DFT results

Q: What does PBEsol on HSE06 geometries give for the boron–fluorine complex ($\mathrm{B_{Si}}$–$\mathrm{F_{O}}$) in sinoite (disilicon dinitride oxide) (q = -1, S = 1/2, approximately C1 symmetry) (remark: this charge is never the stable one)?
A: The sum of B atomic spin populations is 0.03 electrons, the sum of F atomic spin populations is 0.12 electrons, the sum of N atomic spin populations is 0.23 electrons, the sum of O atomic spin populations is 0.05 electrons and the sum of Si atomic spin populations is 0.57 electrons.

Q: What does r2SCAN on HSE06 geometries give for the boron–hydrogen complex ($\mathrm{B_{N}}$–$\mathrm{H_{i}}$) in hexagonal boron nitride (experimental lattice parameters, q = 0, S = 1/2, approximately Cs symmetry)?
A: The sum of B atomic spin populations is 0.72 electrons, the sum of H atomic spin populations is 0.07 electrons and the sum of N atomic spin populations is 0.20 electrons.